Computed values

We ran AMSET without the carriers' screening of phonons (r2SCAN's bands fitted to HSE06's, with spin-orbit coupling) on tetradymite-type Bi₂Te₂Se (R3̄m) (temperature: 600, bands: hse06, carriers: electrons, doping: 19) and found that its relative contribution of polar optical phonons to electron scattering in the pure crystal at 600 K is 86 %, its intrinsic electron–polar-phonon scattering rate at 600 K is 86.5 per ps and its n-type Seebeck coefficient S (10¹⁹ cm⁻³, 600 K, AMSET) is -266 μV K⁻¹.
We ran AMSET without the carriers' screening of phonons (r2SCAN's bands fitted to HSE06's, with spin-orbit coupling) on rhombohedral calcium bismuth telluride CaBi₂Te₄ (R3̄m) and found that its relative contribution of polar optical phonons to electron scattering in the pure crystal at 600 K is 96 %, its n-type power factor anisotropy at 600 K (AMSET, best-axis peak over worst-axis value at the same doping) is 11.3, its n-type PF_max at 600 K (AMSET, best axis) is 6.7 μW/(cm K²), its electrical conductivity at an electron concentration of 10¹⁹ cm⁻³ and 600 K (AMSET) is 159 S/cm and its AMSET-calculated mobility at 600 K for an electron concentration of 10¹⁹ cm⁻³ is 89 cm2/V·s.
When tetradymite-type Sb₂Te₂S (temperature: 600, bands: hse06, carriers: electrons, doping: 19) is calculated with AMSET without the carriers' screening of phonons (r2SCAN's bands fitted to HSE06's, with spin-orbit coupling), the relative contribution of polar optical phonons to electron scattering in the pure crystal at 600 K is 94 %, the intrinsic electron–polar-phonon scattering rate at 600 K is 61.8 per ps and the n-type Seebeck coefficient S (10¹⁹ cm⁻³, 600 K, AMSET) is -145 μV K⁻¹.
When tetragonal potassium aluminum telluride KAlTe₂ (I4/mcm) is calculated with AMSET without the carriers' screening of phonons (r2SCAN's bands fitted to HSE06's, with spin-orbit coupling), the relative contribution of polar optical phonons to electron scattering in the pure crystal at 600 K is 100 %, the n-type power factor anisotropy at 600 K (AMSET, best-axis peak over worst-axis value at the same doping) is 2.0, the n-type PF_max at 600 K (AMSET, best axis) is 7.1 μW/(cm K²), the electrical conductivity at an electron concentration of 10¹⁹ cm⁻³ and 600 K (AMSET) is 43 S/cm and the AMSET-calculated mobility at 600 K for an electron concentration of 10¹⁹ cm⁻³ is 27 cm2/V·s.
When InAl7As8 (F-43m) is calculated with AMSET without the carriers' screening of phonons (r2SCAN's bands fitted to HSE06's, with spin-orbit coupling), the relative contribution of polar optical phonons to electron scattering in the pure crystal at 600 K is 96 %, the n-type power factor anisotropy at 600 K (AMSET, best-axis peak over worst-axis value at the same doping) is 1.0, the n-type PF_max at 600 K (AMSET, best axis) is 29.2 μW/(cm K²), the electrical conductivity at an electron concentration of 10¹⁹ cm⁻³ and 600 K (AMSET) is 107 S/cm and the AMSET-calculated mobility at 600 K for an electron concentration of 10¹⁹ cm⁻³ is 67 cm2/V·s.
When ZnAs (Pbca) is calculated with AMSET without the carriers' screening of phonons (r2SCAN's bands fitted to HSE06's, with spin-orbit coupling), the relative contribution of polar optical phonons to electron scattering in the pure crystal at 600 K is 92 %, the n-type power factor anisotropy at 600 K (AMSET, best-axis peak over worst-axis value at the same doping) is 1.5, the n-type PF_max at 600 K (AMSET, best axis) is 59.0 μW/(cm K²), the electrical conductivity at an electron concentration of 10¹⁹ cm⁻³ and 600 K (AMSET) is 242 S/cm and the AMSET-calculated mobility at 600 K for an electron concentration of 10¹⁹ cm⁻³ is 151 cm2/V·s.
We ran AMSET without the carriers' screening of phonons (r2SCAN's bands fitted to HSE06's, with spin-orbit coupling) on tetragonal bismuth gallium sulfide BiGa₂S₄ (P4/nnc) and found that its relative contribution of polar optical phonons to electron scattering in the pure crystal at 600 K is 96 %, its n-type power factor anisotropy at 600 K (AMSET, best-axis peak over worst-axis value at the same doping) is 1.1, its n-type PF_max at 600 K (AMSET, best axis) is 1.2 μW/(cm K²), its electrical conductivity at an electron concentration of 10¹⁹ cm⁻³ and 600 K (AMSET) is 1 S/cm and its AMSET-calculated mobility at 600 K for an electron concentration of 10¹⁹ cm⁻³ is 1 cm2/V·s.
We ran AMSET without the carriers' screening of phonons (r2SCAN's bands fitted to HSE06's, with spin-orbit coupling) on tetragonal calcium copper oxide CaCu₂O₄ (I4₁/a) and found that its relative contribution of polar optical phonons to electron scattering in the pure crystal at 600 K is 96 %, its n-type power factor anisotropy at 600 K (AMSET, best-axis peak over worst-axis value at the same doping) is 1.1, its n-type PF_max at 600 K (AMSET, best axis) is 8.8 μW/(cm K²), its electrical conductivity at an electron concentration of 10¹⁹ cm⁻³ and 600 K (AMSET) is 10 S/cm and its AMSET-calculated mobility at 600 K for an electron concentration of 10¹⁹ cm⁻³ is 6 cm2/V·s.
When hexagonal gallium(II) telluride is calculated with AMSET without the carriers' screening of phonons (r2SCAN's bands fitted to HSE06's, with spin-orbit coupling), the relative contribution of polar optical phonons to electron scattering in the pure crystal at 600 K is 90 %, the n-type power factor anisotropy at 600 K (AMSET, best-axis peak over worst-axis value at the same doping) is 1.0, the n-type PF_max at 600 K (AMSET, best axis) is 29.3 μW/(cm K²), the electrical conductivity at an electron concentration of 10¹⁹ cm⁻³ and 600 K (AMSET) is 179 S/cm and the AMSET-calculated mobility at 600 K for an electron concentration of 10¹⁹ cm⁻³ is 111 cm2/V·s.
We ran AMSET without the carriers' screening of phonons (r2SCAN's bands fitted to HSE06's, with spin-orbit coupling) on AlSe (P63/mmc) and found that its relative contribution of polar optical phonons to electron scattering in the pure crystal at 600 K is 88 %, its n-type power factor anisotropy at 600 K (AMSET, best-axis peak over worst-axis value at the same doping) is 1.2, its n-type PF_max at 600 K (AMSET, best axis) is 22.5 μW/(cm K²), its electrical conductivity at an electron concentration of 10¹⁹ cm⁻³ and 600 K (AMSET) is 52 S/cm and its AMSET-calculated mobility at 600 K for an electron concentration of 10¹⁹ cm⁻³ is 33 cm2/V·s.
When tetragonal Mg₅SeS₄ (I4/mmm) is calculated with AMSET without the carriers' screening of phonons (r2SCAN's bands fitted to HSE06's, with spin-orbit coupling), the relative contribution of polar optical phonons to electron scattering in the pure crystal at 600 K is 99 %, the n-type power factor anisotropy at 600 K (AMSET, best-axis peak over worst-axis value at the same doping) is 1.8, the n-type PF_max at 600 K (AMSET, best axis) is 7.0 μW/(cm K²), the electrical conductivity at an electron concentration of 10¹⁹ cm⁻³ and 600 K (AMSET) is 30 S/cm and the AMSET-calculated mobility at 600 K for an electron concentration of 10¹⁹ cm⁻³ is 19 cm2/V·s.
When hexagonal Na₃Sb (sodium antimonide) (P6₃/mmc) is calculated with AMSET without the carriers' screening of phonons (r2SCAN's bands fitted to HSE06's, with spin-orbit coupling), the relative contribution of polar optical phonons to electron scattering in the pure crystal at 600 K is 99 %, the n-type power factor anisotropy at 600 K (AMSET, best-axis peak over worst-axis value at the same doping) is 1.3, the n-type PF_max at 600 K (AMSET, best axis) is 3.7 μW/(cm K²), the electrical conductivity at an electron concentration of 10¹⁹ cm⁻³ and 600 K (AMSET) is 147 S/cm and the AMSET-calculated mobility at 600 K for an electron concentration of 10¹⁹ cm⁻³ is 92 cm2/V·s.
When AlTe (P63/mmc) is calculated with AMSET without the carriers' screening of phonons (r2SCAN's bands fitted to HSE06's, with spin-orbit coupling), the relative contribution of polar optical phonons to electron scattering in the pure crystal at 600 K is 79 %, the n-type power factor anisotropy at 600 K (AMSET, best-axis peak over worst-axis value at the same doping) is 1.5, the n-type PF_max at 600 K (AMSET, best axis) is 36.2 μW/(cm K²), the electrical conductivity at an electron concentration of 10¹⁹ cm⁻³ and 600 K (AMSET) is 75 S/cm and the AMSET-calculated mobility at 600 K for an electron concentration of 10¹⁹ cm⁻³ is 47 cm2/V·s.
We ran AMSET without the carriers' screening of phonons (r2SCAN's bands fitted to HSE06's, with spin-orbit coupling) on monoclinic Cu₂CdSiTe₂Se₂ (C2) (temperature: 600, bands: hse06, carriers: electrons, doping: 19) and found that its relative contribution of polar optical phonons to electron scattering in the pure crystal at 600 K is 93 %, its intrinsic electron–polar-phonon scattering rate at 600 K is 32.8 per ps, its electrical conductivity at an electron concentration of 10¹⁹ cm⁻³ and 600 K (AMSET) is 298 S/cm and its n-type Seebeck coefficient S (10¹⁹ cm⁻³, 600 K, AMSET) is -169 μV K⁻¹.
We ran AMSET without the carriers' screening of phonons (r2SCAN's bands fitted to HSE06's, with spin-orbit coupling) on monoclinic gallium sesquisulfide and found that its relative contribution of polar optical phonons to electron scattering in the pure crystal at 600 K is 96 %, its n-type power factor anisotropy at 600 K (AMSET, best-axis peak over worst-axis value at the same doping) is 1.9, its n-type PF_max at 600 K (AMSET, best axis) is 4.1 μW/(cm K²), its electrical conductivity at an electron concentration of 10¹⁹ cm⁻³ and 600 K (AMSET) is 48 S/cm and its AMSET-calculated mobility at 600 K for an electron concentration of 10¹⁹ cm⁻³ is 30 cm2/V·s.
We ran AMSET without the carriers' screening of phonons (r2SCAN's bands fitted to HSE06's, with spin-orbit coupling) on tetragonal magnesium beryllium selenide MgBeSe₂ (I4̄2d) and found that its relative contribution of polar optical phonons to electron scattering in the pure crystal at 600 K is 97 %, its n-type power factor anisotropy at 600 K (AMSET, best-axis peak over worst-axis value at the same doping) is 1.0, its n-type PF_max at 600 K (AMSET, best axis) is 5.2 μW/(cm K²), its electrical conductivity at an electron concentration of 10¹⁹ cm⁻³ and 600 K (AMSET) is 45 S/cm and its AMSET-calculated mobility at 600 K for an electron concentration of 10¹⁹ cm⁻³ is 28 cm2/V·s.
When La2GaN3 (C2/c) is calculated with AMSET without the carriers' screening of phonons (r2SCAN's bands fitted to HSE06's, with spin-orbit coupling), the relative contribution of polar optical phonons to electron scattering in the pure crystal at 600 K is 99 %, the n-type power factor anisotropy at 600 K (AMSET, best-axis peak over worst-axis value at the same doping) is 4.5, the n-type PF_max at 600 K (AMSET, best axis) is 9.7 μW/(cm K²), the electrical conductivity at an electron concentration of 10¹⁹ cm⁻³ and 600 K (AMSET) is 9 S/cm and the AMSET-calculated mobility at 600 K for an electron concentration of 10¹⁹ cm⁻³ is 5 cm2/V·s.
We ran AMSET without the carriers' screening of phonons (r2SCAN's bands fitted to HSE06's, with spin-orbit coupling) on rhombohedral ZnAlPS (R3m) and found that its relative contribution of polar optical phonons to electron scattering in the pure crystal at 600 K is 96 %, its n-type power factor anisotropy at 600 K (AMSET, best-axis peak over worst-axis value at the same doping) is 1.2, its n-type PF_max at 600 K (AMSET, best axis) is 18.6 μW/(cm K²), its electrical conductivity at an electron concentration of 10¹⁹ cm⁻³ and 600 K (AMSET) is 62 S/cm and its AMSET-calculated mobility at 600 K for an electron concentration of 10¹⁹ cm⁻³ is 38 cm2/V·s.
When HgCd2Se3 (Cc) is calculated with AMSET without the carriers' screening of phonons (r2SCAN's bands fitted to HSE06's, with spin-orbit coupling), the relative contribution of polar optical phonons to electron scattering in the pure crystal at 600 K is 97 %, the n-type power factor anisotropy at 600 K (AMSET, best-axis peak over worst-axis value at the same doping) is 1.0, the n-type PF_max at 600 K (AMSET, best axis) is 3.4 μW/(cm K²), the electrical conductivity at an electron concentration of 10¹⁹ cm⁻³ and 600 K (AMSET) is 276 S/cm and the AMSET-calculated mobility at 600 K for an electron concentration of 10¹⁹ cm⁻³ is 173 cm2/V·s.
When cubic magnesium zinc sulfide MgZn₃S₄ (P4̄3m) is calculated with AMSET without the carriers' screening of phonons (r2SCAN's bands fitted to HSE06's, with spin-orbit coupling), the relative contribution of polar optical phonons to electron scattering in the pure crystal at 600 K is 96 %, the n-type power factor anisotropy at 600 K (AMSET, best-axis peak over worst-axis value at the same doping) is 1.0, the n-type PF_max at 600 K (AMSET, best axis) is 3.3 μW/(cm K²), the electrical conductivity at an electron concentration of 10¹⁹ cm⁻³ and 600 K (AMSET) is 79 S/cm and the AMSET-calculated mobility at 600 K for an electron concentration of 10¹⁹ cm⁻³ is 49 cm2/V·s.
When monoclinic Cu₂SiS₃ (Cc) is calculated with AMSET without the carriers' screening of phonons (r2SCAN's bands fitted to HSE06's, with spin-orbit coupling), the relative contribution of polar optical phonons to electron scattering in the pure crystal at 600 K is 73 %, the n-type power factor anisotropy at 600 K (AMSET, best-axis peak over worst-axis value at the same doping) is 2.9, the n-type PF_max at 600 K (AMSET, best axis) is 14.4 μW/(cm K²), the electrical conductivity at an electron concentration of 10¹⁹ cm⁻³ and 600 K (AMSET) is 36 S/cm and the AMSET-calculated mobility at 600 K for an electron concentration of 10¹⁹ cm⁻³ is 22 cm2/V·s.
We ran AMSET without the carriers' screening of phonons (r2SCAN's bands fitted to HSE06's, with spin-orbit coupling) on orthorhombic calcium zinc phosphide Ca₂ZnP₂ (Cmc2₁) and found that its relative contribution of polar optical phonons to electron scattering in the pure crystal at 600 K is 93 %, its n-type power factor anisotropy at 600 K (AMSET, best-axis peak over worst-axis value at the same doping) is 8.1, its n-type PF_max at 600 K (AMSET, best axis) is 16.5 μW/(cm K²), its electrical conductivity at an electron concentration of 10¹⁹ cm⁻³ and 600 K (AMSET) is 52 S/cm and its AMSET-calculated mobility at 600 K for an electron concentration of 10¹⁹ cm⁻³ is 33 cm2/V·s.
When tetragonal Mg₅Te₄S (I4̄m2) is calculated with AMSET without the carriers' screening of phonons (r2SCAN's bands fitted to HSE06's, with spin-orbit coupling), the relative contribution of polar optical phonons to electron scattering in the pure crystal at 600 K is 96 %, the n-type power factor anisotropy at 600 K (AMSET, best-axis peak over worst-axis value at the same doping) is 1.8, the n-type PF_max at 600 K (AMSET, best axis) is 2.7 μW/(cm K²), the electrical conductivity at an electron concentration of 10¹⁹ cm⁻³ and 600 K (AMSET) is 53 S/cm and the AMSET-calculated mobility at 600 K for an electron concentration of 10¹⁹ cm⁻³ is 33 cm2/V·s.
We ran AMSET without the carriers' screening of phonons (r2SCAN's bands fitted to HSE06's, with spin-orbit coupling) on rhombohedral magnesium mercury telluride MgHgTe₂ (R3m) and found that its relative contribution of polar optical phonons to electron scattering in the pure crystal at 600 K is 96 %, its n-type power factor anisotropy at 600 K (AMSET, best-axis peak over worst-axis value at the same doping) is 1.9, its n-type PF_max at 600 K (AMSET, best axis) is 4.3 μW/(cm K²), its electrical conductivity at an electron concentration of 10¹⁹ cm⁻³ and 600 K (AMSET) is 278 S/cm and its AMSET-calculated mobility at 600 K for an electron concentration of 10¹⁹ cm⁻³ is 174 cm2/V·s.